compound; symmetry; method; plasma frequency of the Drude term [eV]
rutile-type tantalum dioxide; -; r2SCAN, from the optical spectrum; 4.92
lutetium trihydride; P63/mmc, hexagonal; r2SCAN+rVV10, from the optical spectrum; 2.36
LuPdGa2; Cmcm, orthorhombic; r2SCAN, from the optical spectrum; 4.70
SrPtZn; Pnma; r2SCAN+rVV10, from the optical spectrum; 4.23